Calculated properties

crystal, symmetry, functional, remark, E_f [eV per atom]
tetragonal ordered Mo0.5W0.5O3, "P4mm, #99", LAK, doubtful: it includes the strain energy of another functional's geometry, -2.3
monoclinic Mg3HgSSe3, "Pm, #6", r2SCAN meta-GGA, -, -1.2
tetragonal BaAgAsO4, "P-42c, #112", r2SCAN meta-GGA, -, -1.7
orthorhombic CdGe2ZnO4, "Imm2, #44", r2SCAN+rVV10, -, -1.1